Calculated properties

Compound  Space group  Case  Functional  Remark  CQ(⁹¹Zr) [MHz]
monoclinic ZrO2  P21/c  vacancy of O next to a vacancy of Zr, charge -3, spin 1/2, on the O site with 3 Zr at a mean 2.09 Å, about C1 symmetry, nucleus: Zr with 6 O at 2.05 to 2.27 Å, 3.43 Å from the atom with the most spin  DD-PBE0 on HSE06 geometries  not checked against measurements  -49.5